First-principles data

compound; symmetry; system; functional; remark; result
zinc-blende GaAs; F-43m; vacancy of As next to interstitial H, charge -1, spin 1/2, about C1 symmetry, nucleus: Ga with 4 As at 2.45 to 2.46 Å, 4.13 Å from the atom with the most spin; DD-PBE0 on HSE06 geometries; "this charge is never the stable one; the isotropic part lacks core polarization"; "A_iso(⁶⁹Ga) 144 MHz; b(⁶⁹Ga) (axial hf term, A∥ = a + 2b) 6.50 MHz"
α-cristobalite SiO2(101) surface with 4.9 single silanol groups per nm²; -; "surface O atom (bonded to H, and to Ga of the adsorbate; accepting an H bond from O; 1.2 Å above the adsorbate-free surface's top heavy atom) beside reacted GaMe (split into GaHO (with OH from the slab, with no bond to the surface) and CH3 (on Si)), surface concentration Γ = 0.61 nm⁻²"; r2SCAN ΔSCF on r2SCAN+rVV10 geometries; "its lab check passed, but had no case like this; other products may be lower"; "EB(O 1s) (adsorbate-free surface E_vac = 0, calibrated to one experimental line) 536.96 eV; O 1s binding energy shift relative to the substrate peak -1.01 eV; initial-state contribution to the O 1s core-level shift relative to the substrate peak -0.85 eV; O 1s XPS shift due to final-state effects, measured from the substrate's own peak -0.16 eV"
gas-phase ion-pair dissociation e⁻ + RhFCl2 → RhFCl⁺ + Cl⁻ + e⁻; -; -; CCSD(T)//ωB97X-D3(BJ); "not checked against measurements; a ground state's spin is unsure"; thermochemical threshold at 0 K 9.05 eV
gaseous PCl2(NEt2); -; name: dichloro(diethylamino)phosphine; ωB97M-V//ωB97X-D3(BJ); not checked against measurements; "vertical ionization energy 9.09 eV; AEA 0.78 eV; anion vertical detachment energy 3.11 eV"
bare Ru(0001); -; "(benzene)(1,3-cyclohexadiene)ruthenium adsorbed on a full inhibitor layer of acetylacetone (enol) (bound by Hacac → C5H7O2* + ½ H2; 2.5 per nm²), less one molecule per cell,, 1.57 nm² cell"; transition-state theory on r2SCAN+rVV10; "not checked against measurements; with estimated vibrations"; "activation energy of non-dissociative desorption at 250 °C (Arrhenius) 0.87 eV; log10 of the attempt frequency for molecular desorption in s⁻¹ at 250 °C 17.9; decadic logarithm of the molecular desorption rate constant in s⁻¹ at 150 °C 7.5; decadic logarithm of the molecular desorption rate constant in s⁻¹ at 250 °C 9.5; decadic logarithm of the molecular desorption rate constant in s⁻¹ at 350 °C 10.8"
the reaction MoOI2* → MoI2* + O* on Mo(111); -; -; rev-vdW-DF2; "this method missed its lab check; a bond is so stretched that an adsorbate may be little more than its pieces"; activation energy from the adsorbed reactant 0.70 eV
amorphous oxide of Ga and Zn in the atomic ratio 1:1; -; O atom (bonded to 2 Ga and 1 Zn at 1.84 to 2.06 Å), pristine structure from quench run 1; r2SCAN; "such values missed their lab check; a learned potential made the glass"; "oxygen-17 quadrupolar coupling C_Q 5.67 MHz; electric field gradient asymmetry parameter 0.30"
gaseous CdCl2; -; name: cadmium dichloride; ωB97X-D3(BJ); -; "harmonic vibrational frequency of mode 1 of 4 (ascending order) 90 cm⁻¹; harmonic vibrational frequency of mode 2 of 4 (ascending order) 90 cm⁻¹; harmonic vibrational frequency of mode 3 of 4 (ascending order) 340 cm⁻¹; harmonic vibrational frequency of mode 4 of 4 (ascending order) 434 cm⁻¹"